DFT results

According to VASP (PBE), Sr incorporated in a 10-nanometer Ga18In18N36 film has a level above the valence edge of 0.4292 eV, a log10 of the SRH lifetime of -4.28 s and a log10 of the internal quantum efficiency at 10 A/cm² of 1.90 %. According to r2SCAN, a (0001) slab of LuCuS2 (P3m1) (remark: may be polar) has a surface energy of 0.5 J/m2. At the r2SCAN level, NaSbAsF7 (P1) shows a volume of 16 Å³/atom. At the PBEsol energies in the five-frequency model level, a dilute solid solution of antimony in silver held at 415 °C and −1.4 GPa (remark: positive pressure is hydrostatic tension) shows an activation energy of the solute's diffusion of 1.71 eV.